Computed values

Formula; Space group; Case; Theory; Remark; Isotropic ⁹⁹Tc hyperfine coupling a [MHz]; Technetium-99 anisotropic hyperfine coupling b (A∥ = a + 2b) [MHz]
corundum (aluminum(III) oxide); -; substitutional technetium impurity at the aluminum site (Tc_Al), charge +1, spin 3/2, about C3 symmetry, nucleus: Tc with 6 O at 1.96 to 2.00 Å, part of the defect and with the most spin; PBEsol on HSE06 geometries; "transition-metal guests' couplings missed their lab check; the orbital term is left out, and may be large"; -235; 1.87
rutile titanium(IV) oxide; -; substitutional technetium impurity at the titanium site (Tc_Ti), charge +2, spin 1/2, about C2 symmetry, nucleus: Tc with 6 O at 1.74 to 2.12 Å, part of the defect and with the most spin; r²SCAN on HSE06 geometries; "transition-metal guests' couplings missed their lab check; the orbital term is left out, and may be large"; -317; -126
diamond (carbon); -; technetium on a lattice site (Tc_C), charge 0, spin 1/2, about D2d symmetry, nucleus: Tc with 12 C at 1.83 to 2.59 Å, part of the defect and with the most spin; DD-PBE0 on HSE06 geometries; "transition-metal guests' couplings missed their lab check; the orbital term is left out, and may be large"; -191; 116
MgO (magnesium monoxide); Fm-3m; substitutional technetium impurity at the magnesium site (Tc_Mg), charge +1, spin 1, about D4h symmetry, nucleus: Tc with 6 O at 2.05 to 2.12 Å, part of the defect and with the most spin; PBEsol on HSE06 geometries; "transition-metal guests' couplings missed their lab check; the orbital term is left out, and may be large"; -240; 67.2